Computed values

DFT-r2SCAN predicts that K2GeCl6 (I4/m) has a calculated HOMO-LUMO gap of 2.449 eV.
DFT-r2SCAN predicts that YPTe (P2_1/m, monoclinic) has a DOS near E_F (about ±0.4 eV) of 0.271 states/eV per atom.
MACE-MPA-0 (machine-learned potential) predicts that NiAl12 (Im-3, cubic) has a min. optical phonon freq. at Γ (imag. as negative) of 105.3 1/cm.
DFT-PBEsol gives an As dopant on an O site (site 4 of 4) in SrGa4O7 (C2/c, monoclinic) (1 in 14) (remark: doubtful) a net spin magnetization integrated over the cell of 0.500 μB and a largest atomic spin magnetic moment of 0.159 μB.
LAK gives the (100) surface plane of In2AlNP2 (Imm2, orthorhombic) (9.4 Å film) (remark: doubtful: it includes the strain energy of another functional's geometry) a specific surface energy of 0.51 J m-2.
DFT-HSE06 predicts that Ta2W3Mo2 (R-3m, rhombohedral) has a DOS near E_F (about ±0.2 eV) of 0.327 states/eV per atom.
PET-OMat-S (machine-learned potential) gives a neutral missing Co atom (12-fold site) in Co9B2Si4 (I-42m, tetragonal) (30-atom cell, from the pure elements) a formation energy E_f of 1.36 eV.
DFT-r2SCAN predicts that a Bi dopant on a Nb site in CuAu-type NbIr (1 in 16) has a DOS near E_F (about ±0.4 eV) of 0.728 states/eV per atom.
MS-B86bl predicts that an As dopant on a Si site in WMn2Si (P4/mmm, tetragonal) (1 in 8) has a calculated HOMO-LUMO gap of 0.000 eV.
mTASK gives a sheet of Ge2Bi2S5 (P-3m1, trigonal) (2 layers) a valence band maximum below the vacuum level of 5.62 eV.
r2SCAN+rVV10 predicts that a neutral missing H atom (site 2 of 3) in MnC6N6H8O2 (C2/m, monoclinic) (46-atom cell, from the pure elements) has a formation energy E_f of 1.30 eV.
DFT-HSE06 predicts that a Sn dopant on a Fe site in tavorite FeSO4F (C2/c, monoclinic) (1 in 4) (remark: not the ground state) has a calculated largest eigenvalue gap in the neighborhood of the Fermi level of 2.705 eV, a calculated HOMO-LUMO gap of 0.167 eV, a net spin magnetization integrated over the cell of 14 μB and a largest atomic spin magnetic moment of 4.083 μB.
DFT-PBEsol gives a neutral missing Hf atom (site 1 of 2) in ordered Hf0.75Zr0.25Co (R-3m, rhombohedral) (32-atom cell, from the pure elements) a formation energy E_f of 2.33 eV.
DFT-HSE06 gives NaLa2C3O9F (P-6m2, hexagonal) a calculated largest eigenvalue gap in the neighborhood of the Fermi level of 6.016 eV and a calculated HOMO-LUMO gap of 6.016 eV.
DFT-r2SCAN predicts that KLiSeO4 (Imm2, orthorhombic) (remark: doubtful) has a hole effective mass (harmonic mean over directions) of 2.323 m0.
DFT-r2SCAN gives neutral Y on the Ag site in YAgS2 (P3m1, trigonal) (36-atom cell) a calculated largest eigenvalue gap in the neighborhood of the Fermi level of 2.341 eV and a calculated HOMO-LUMO gap of 0.000 eV.